Sn₄Cd₄SeSTe₆ (#2) was studied in PET-MAD-S 1.6 (machine-learned potential), where its bulk modulus equals 46 GPa.
Within PBEsol, quartz-type GeO₂ (-1% strain applied along the [0001] axis) (remark: doubtful) is found to have a hole mass (harmonic mean over directions) of 4.686 m_e.
Within HSE06, Pb₄Sn₂S₃Se₃ (#8) is found to have a lattice constant a of 22.23 Å, a lattice constant b of 4.252 Å, a lattice constant c of 7.481 Å, a density of 6.970 g/cm³, a mean distance to the nearest neighbour of 2.821 Å and a β of the conventional cell of 109.5 °.
Pb2HgS2Cl2 (C2/m) was studied in GLLB-SC, where its theoretical smallest direct gap equals 3.772 eV.
CsOsF6 (R-3m) (-0.5% uniaxial strain along [1-100]) was studied in PBEsol, where its volume equals 18.5 Å³/atom.
Within PBEsol, SrLi₂Cu (#63) (remark: doubtful) is found to have a density of states within about 0.2 eV of the Fermi level of 0.461 states/eV per atom.
In₃Al₂P₃As₂ (#8) was studied in WC (remark: doubtful: it includes the strain energy of another functional's geometry), where its formation energy equals -0.32 eV/atom.
Within PBEsol+SOC, Pd6NiBi (P4/mmm) is found to have a magnetic moment of 0.15 μB/atom.
FeCo₆Ga₃ (#11) (+3% strain applied along the [100] axis) was studied in r2SCAN, where its magnetic moment equals 1.13 μB/atom.
In₂Ga₂N₃As (#156) (+0.8% strain applied along the [0001] axis) was studied in r2SCAN, where its volume equals 16.2 Å³/atom.
Within rVV10, NiTa₂Cl₁₂ (#2) (-3.6% uniaxial deformation along [100], cell otherwise fixed) is found to have a largest spin moment on one atom of 1.463 μB, an energy relative to the unstrained cell of 5.011 meV/atom and a uniaxial stress, positive in tension of -2.014 GPa.
Within PET-OMat-S (machine-learned potential), TaVNi4 (Pmmn) is found to have a shear modulus (Hill average) of 66.05 GPa, a Young's modulus (Hill average) of 178.8 GPa, a Poisson's ratio (Hill average) of 0.353, a longitudinal speed of sound in a polycrystal of 5.289 km/s, a transverse speed of sound in a polycrystal of 2.518 km/s and an elastic Debye temperature of 364.3 K.
MoP (P-6m2) (+2% biaxial strain in the (11-20) plane, other dimensions held) was studied in MS1, where its density of states within about 0.2 eV of the Fermi level equals 0.389 states/eV per atom, its mean Fermi velocity equals 6.185 10⁵ m/s, its energy relative to the unstrained cell equals 19.57 meV/atom and its mean in-plane stress, positive in tension equals 10.79 GPa.
Within HSE06, TaCoNiAl5 (Pmm2) is found to have a lowest optical phonon at the zone centre (negative if imaginary) of 118.8 cm⁻¹.
Within r2SCAN, TlGaF₆ (#148) (in the InGaF₆ lattice) is found to have a mean distance from the Tl site to its 6 nearest neighbours of 2.171 Å.
ZrSn₂S₆ (#162) (P3̄1m ordering, 33% unlike pairs) was studied in rev-vdW-DF2, where its formation energy equals -0.88 eV/atom.
HfWMn₄ (#216) (+1.5% strain applied along the [111] axis) was studied in r2SCAN, where its volume equals 13.0 Å³/atom.
K2HfPoO6 (Fm-3m) was studied in PET-MAD-S 1.6 (machine-learned potential), where its volume equals 13.9 Å³/atom.
Within PBEsol, PtPdCu3 (Imm2) is found to have a density of 12.70 g/cm³, a mean distance to the nearest neighbour of 2.511 Å, a lattice constant a of 2.672 Å, a lattice constant b of 3.656 Å, a lattice constant c of 13.17 Å and a mean distance from the Cu site to its 12 nearest neighbours of 2.607 Å.
BiAsO₄ (#141) (in the BiTaO₄ lattice) was studied in LC-ωPBE, where its onset of strong absorption (10 per μm) equals 9.627 eV, its reflectance at 589 nm equals 7.244 %, its refractive index at 589 nm equals 1.736, its extinction coefficient at 589 nm equals 0.000, its refractive index at 193 nm equals 1.892 and its extinction coefficient at 193 nm equals 0.000. Experimentally, unstrained BiAsO4 (tetrarooseveltite, scheelite type, I41/a) has a refractive index of 2.2 (at 589 nm, mean index).
Within r2SCAN, Mn₂CoPt₂Pd₃ (#38) (in the Mn₂CoPt₂Ni₃ lattice) is found to have a mean distance to the nearest neighbour of 2.570 Å and a mean distance from the Pd site to its 12 nearest neighbours of 2.624 Å.
Ce₆IrO₁₂ (#148) was studied in EV93, where its magnetic moment equals 0.16 μB/atom.
PbGe₄O₉ (#5) (+3.6% uniaxial deformation along [100], cell otherwise fixed) was studied in PBEsol, where its theoretical band gap equals 3.47 eV.
Ga₃Al₃P₄N₂ (#156) (-3.6% (112̄0) biaxial strain) was studied in HSE06, where its theoretical smallest direct gap equals 0.623 eV, its energy relative to the unstrained cell equals 33.53 meV/atom and its mean in-plane stress, positive in tension equals -9.049 GPa.